Within DFT-r2SCAN, K4Si2AsP3 [Cm, monoclinic] is found to have a P–neighbour distance averaged over the 2 closest atoms of 2.268 angstrom and an As–neighbour distance averaged over the 2 closest atoms of 2.383 angstrom.
Ba4In4As3P [Pm, monoclinic] was studied in DFT-r2SCAN, where its P–neighbour distance averaged over the 2 closest atoms equals 2.680 angstrom and its As–neighbour distance averaged over the 2 closest atoms equals 2.761 angstrom.
Ba2Ge2As3P [C2, monoclinic] was studied in DFT-r2SCAN, where its P–neighbour distance averaged over the 2 closest atoms equals 2.332 angstrom and its As–neighbour distance averaged over the 2 closest atoms equals 2.439 angstrom.